DFT results

Crystal; System; Method; Remark; M_tot (spin) for charge state 0 [μB]; d(Si–Si), shortest across the vacancy in the 0 charge state [Å]
O vacancy near the interface of an amorphous SiO2 layer on a MoS2 monolayer; layer: amorphous SiO2, distance from interface 1: 6.1 Å, bonded atoms: 2 Si; HSE06+D3(BJ); one site in one model; 0.00; 2.42